Calculated properties

Tb4Ni13B4 (Cmmm)
functional: PBE
E_form: -0.38 eV atom⁻¹

post-perovskite calcium ruthenium trioxide
functional: SevenNet-0 (machine-learned potential)
E_form: -1.82 eV atom⁻¹

trigonal Ir₂NiSi₆ (No. 164)
functional: PBE
E_form: -0.44 eV atom⁻¹

Co3Cu4Pt (P3m1)
functional: PBEsol
E_form: 0.08 eV atom⁻¹

tetragonal AuSn₂ (No. 139)
functional: PET-OMat-S (machine-learned potential)
E_form: -0.07 eV atom⁻¹
expt.: AuSn2 (Pbca): formation enthalpy = -10.14 kcal/mol (298.15 K)

trigonal In₂Ga₂SSe₃ (No. 156)
functional: PBE+D3(BJ)
E_form: -0.52 eV atom⁻¹

LuTi2S4I (P4/mmm)
functional: r²SCAN
remark: doubtful: it includes the strain energy of another functional's geometry
E_form: -1.45 eV atom⁻¹

fluorite-type cobalt disilicide
functional: r²SCAN
E_form: -0.41 eV atom⁻¹
expt.: formation enthalpy = -24.6 kcal/mol (298 K)

W2VSi3 (Cm)
functional: PET-OMAD-S (machine-learned potential)
E_form: -0.31 eV atom⁻¹

GaAl2N3 (P3m1), P3m1 order with 33% unlike pairs
functional: MACE-MPA-0+D3(BJ) (machine-learned potential)
E_form: -1.24 eV atom⁻¹

tetragonal GeZn₂O₄ (No. 121)
functional: AM05
E_form: -1.47 eV atom⁻¹

tetragonal Ba₂RuMnBi₄ (No. 119)
functional: MACE-MPA-0 (machine-learned potential)
E_form: -0.27 eV atom⁻¹

MoReTe4 (P-6m2)
functional: r²SCAN
remark: doubtful: it includes the strain energy of another functional's geometry
E_form: -0.04 eV atom⁻¹

ZrSSe, free-standing 2D crystal
functional: PET-MAD-S 1.6 (machine-learned potential)
E_form: -1.68 eV atom⁻¹

tetragonal In₂CrF₄ (No. 139)
functional: PBEsol
E_form: -1.81 eV atom⁻¹

trigonal lanthanum lutetium oxide (No. 156)
functional: PBEsol
E_form: -3.59 eV atom⁻¹

orthorhombic LiAgF₂ (No. 31)
functional: SevenNet-0 (machine-learned potential)
E_form: -1.92 eV atom⁻¹

Sn₂Si₄As₃P₃, free-standing 2D crystal
functional: PBE
E_form: -0.03 eV atom⁻¹

rhombohedral InGaScAlO₆ (No. 146)
functional: PBEsol
E_form: -2.53 eV atom⁻¹

rhombohedral Cd₅S₃Se₂ (No. 160)
functional: PET-OMat-S (machine-learned potential)
E_form: -0.63 eV atom⁻¹

monoclinic zirconium titanate (No. 7)
functional: PBE
E_form: -3.24 eV atom⁻¹
expt.: ZrTiO4 (Pbcn): formation enthalpy = -2024.1 kJ/mol (298 K)

cubic perovskite BaRuO3 (Pm-3m)
functional: MACE-MPA-0 (machine-learned potential)
E_form: -1.86 eV atom⁻¹

tetragonal lead orthosilicate (No. 139)
functional: RPBE
remark: doubtful: it includes the strain energy of another functional's geometry
E_form: -1.46 eV atom⁻¹
expt.: Pb2SiO4 (phase not stated): formation enthalpy = -1363.1 kJ/mol (298 K)

monoclinic ZnSnO₂ (No. 6)
functional: PBE+D3(BJ)
E_form: -1.23 eV atom⁻¹

rhombohedral Si₄Ge₅C (No. 160)
functional: PBE
remark: doubtful: it includes the strain energy of another functional's geometry
E_form: 0.27 eV atom⁻¹

monoclinic MgZnGe₂O₄ (No. 8)
functional: LDA
remark: doubtful: it includes the strain energy of another functional's geometry
E_form: -1.61 eV atom⁻¹

hexagonal MgCo₆Si₆ (No. 191)
functional: PET-OMat-S (machine-learned potential)
E_form: -0.45 eV atom⁻¹

RbCsCuBr4 (I-4m2)
functional: revPBE
remark: doubtful: it includes the strain energy of another functional's geometry
E_form: -1.05 eV atom⁻¹

tetragonal Sn₂AlTaO₆ (No. 123)
functional: PBE
E_form: -2.13 eV atom⁻¹

Ge3Si3N8 (R3)
functional: PET-OMat-S (machine-learned potential)
E_form: -0.54 eV atom⁻¹

trigonal Ge₂InSbTe₅ (No. 164), P3̄m1-ordered, unlike-pair fraction 33%
functional: LDA
E_form: -0.13 eV atom⁻¹

SnNb2Se6, sheet
functional: PBEsol
E_form: -0.62 eV atom⁻¹